When the complex formed by interstitial oxygen and interstitial oxygen (O_i–O_i) in c-In2O3 (charge state 0, C1 symmetry) is calculated with PBEsol at r²SCAN's lattice, the minimum O-O bond distance at the defect site is 1.476 angstrom and the bond length O-O (the 2nd shortest at the defect) is 1.480 Å.
We ran r2SCAN on the complex formed by silicon-site germanium and interstitial oxygen (Ge_Si–O_i) in alpha-quartz SiO2 (charge state 0, C1 symmetry) and found that its O–O bond length at the defect is 1.478 angstrom and its net spin magnetic moment is 0 μ_B.
When Zr on Hf's site next to interstitial O in monoclinic HfO2 (P21/c) (charge 0, at a 3-fold site of O, C1 symmetry) is calculated with PBEsol at r²SCAN's lattice, the O–O bond length at the defect is 1.474 angstrom.
When interstitial O in beta-Ga2O3 (C2/m) (charge 0, at a 3-fold site of O, C1 symmetry) is calculated with r2SCAN, the O–O bond length at the defect is 1.445 angstrom and the net spin magnetic moment is 0 μ_B.
When the complex formed by indium-site hafnium and interstitial oxygen (Hf_In–O_i) in InGaZnO4 (#10) (ordered rows of Ga and Zn, defect charge +1, C1 (pseudo-Cs) symmetry) is calculated with r2SCAN, the O–O bond length at the defect is 1.452 angstrom and the net spin magnetic moment is 0 μ_B.